1. tetragonal Fe12Pt3Pd [I4/mmm, no. 139], +2% [001] uniaxial strain, lateral dimensions fixed: DFT-PBEsol electronic DOS in a window of about ±0.4 eV centered on the Fermi energy 1.143 states/eV per atom, electron spin polarization in an energy window around EF -40.51 %, maximum spin magnetic moment on a single atom 2.696 μ_B, energy relative to the unstrained structure 2.995 meV atom⁻¹, uniaxial stress (tension positive) 3.721 GPa
2. monoclinic Ti3TaNb2C6 [P2/m, no. 10]: DFT-r2SCAN electronic DOS in a window of about ±0.4 eV centered on the Fermi energy 0.281 states/eV per atom
3. Fe3Co2Ni7 [P-4m2], -2.4% biaxial strain in the (001) plane: DFT-PBEsol electronic DOS in a window of about ±0.4 eV centered on the Fermi energy 0.830 states/eV per atom, electron spin polarization in an energy window around EF -51.43 %, maximum spin magnetic moment on a single atom 2.738 μ_B, energy relative to the unstrained structure 11.94 meV atom⁻¹, half-trace of the in-plane stress tensor (compression negative) -7.834 GPa
4. rhombohedral B13C2, +1.5% equibiaxial strain in (10-10): DFT-r2SCAN electronic DOS in a window of about ±0.4 eV centered on the Fermi energy 0.205 states/eV per atom, energy relative to the unstrained structure 5.416 meV atom⁻¹, half-trace of the in-plane stress tensor (compression negative) 7.877 GPa
5. orthorhombic TaNbO4 [Pmmm, no. 47], uniaxial strain ε = -0.5% along [010]: DFT-PBEsol electronic DOS in a window of about ±0.4 eV centered on the Fermi energy 0.435 states/eV per atom, energy relative to the unstrained structure 0.492 meV atom⁻¹, uniaxial stress (tension positive) -2.326 GPa
6. hexagonal MoC2 [P63/mmc, no. 194]: DFT-PBEsol electronic DOS in a window of about ±0.4 eV centered on the Fermi energy 0.213 states/eV per atom
7. monoclinic YSc2N3 [C2/m, no. 12], uniaxial strain ε = -1.5% along [010]: DFT (LDA) electronic DOS in a window of about ±0.4 eV centered on the Fermi energy 0.047 states/eV per atom, energy relative to the unstrained structure 3.216 meV atom⁻¹, uniaxial stress (tension positive) -5.618 GPa
8. tetragonal Co3Pt2Si10 [I4/mmm, no. 139]: LDA (VWN) electronic DOS in a window of about ±0.4 eV centered on the Fermi energy 0.234 states/eV per atom
9. hexagonal Li4CTe6O [P-62m, no. 189]: RPBE (remark: doubtful) electronic DOS in a window of about ±0.4 eV centered on the Fermi energy 0.408 states/eV per atom
10. HfVO4 [Pmn21]: revTPSS electronic DOS in a window of about ±0.4 eV centered on the Fermi energy 0.267 states/eV per atom, maximum spin magnetic moment on a single atom 0.981 μ_B
11. trigonal CoZnO2 [P3m1, no. 156], FM: DFT-PBE (remark: doubtful) electronic DOS in a window of about ±0.4 eV centered on the Fermi energy 0.370 states/eV per atom, electron spin polarization in an energy window around EF -80.68 %
12. HfZrNb2O8 [Pmm2]: BLYP electronic DOS in a window of about ±0.4 eV centered on the Fermi energy 0.493 states/eV per atom
13. tetragonal AlInB2Sb4 [P-4m2, no. 115]: revPBE electronic DOS in a window of about ±0.4 eV centered on the Fermi energy 0.102 states/eV per atom
14. rhombohedral Pd3Ni4 [R-3m, no. 166], FM: DFT-PBE electronic DOS in a window of about ±0.4 eV centered on the Fermi energy 1.447 states/eV per atom, electron spin polarization in an energy window around EF -60.98 %, maximum spin magnetic moment on a single atom 0.774 μ_B
15. monoclinic Ir2Al9 [P21/c, no. 14], -3.6% [001] uniaxial strain, lateral dimensions fixed: r²SCAN+rVV10 electronic DOS in a window of about ±0.4 eV centered on the Fermi energy 0.196 states/eV per atom
16. hexagonal Zr2Al3C4 [P63/mmc, no. 194], +3% shear deformation between [0001] and [11-20]: DFT-r2SCAN electronic DOS in a window of about ±0.4 eV centered on the Fermi energy 0.105 states/eV per atom, energy relative to the unstrained structure 5.909 meV atom⁻¹, shear stress component 5.282 GPa
17. trigonal W2MoReSe8 [P3m1, no. 156], under 6 GPa pressure: DFT-PBE electronic DOS in a window of about ±0.4 eV centered on the Fermi energy 0.241 states/eV per atom, maximum spin magnetic moment on a single atom 0.000 μ_B
18. cubic Cu4Zn4AsP3 [P-43m, no. 215], (001)-plane biaxial strain: +3%, cell clamped out of plane: r²SCAN+rVV10 electronic DOS in a window of about ±0.4 eV centered on the Fermi energy 0.063 states/eV per atom, half-trace of the in-plane stress tensor (compression negative) 5.569 GPa
19. VTaNbO6 [C2/m]: DFT-PBE electronic DOS in a window of about ±0.4 eV centered on the Fermi energy 0.349 states/eV per atom, electron spin polarization in an energy window around EF 51.54 %, maximum spin magnetic moment on a single atom 2.180 μ_B
20. γ-nickel, spin-unpolarized: DFT-PBE (remark: doubtful) electronic DOS in a window of about ±0.4 eV centered on the Fermi energy 2.104 states/eV per atom
21. orthorhombic TaWN2 [Pmm2, no. 25], -0.75% equibiaxial strain in (001): DFT-r2SCAN electronic DOS in a window of about ±0.4 eV centered on the Fermi energy 0.382 states/eV per atom, energy relative to the unstrained structure 3.132 meV atom⁻¹, half-trace of the in-plane stress tensor (compression negative) -6.306 GPa
22. Nb3MoO8 [C222], -1.5% uniaxial strain along [001]: DFT-PBEsol electronic DOS in a window of about ±0.4 eV centered on the Fermi energy 0.173 states/eV per atom, energy relative to the unstrained structure 2.058 meV atom⁻¹, uniaxial stress (tension positive) -3.512 GPa
23. monoclinic Si8C3Ge5 [Pm, no. 6]: SCAN electronic DOS in a window of about ±0.4 eV centered on the Fermi energy 0.113 states/eV per atom
24. orthorhombic Nb2ZrMoO8 [Pmm2, no. 25], uniaxial strain ε = -3% along [010]: revPBE electronic DOS in a window of about ±0.4 eV centered on the Fermi energy 0.834 states/eV per atom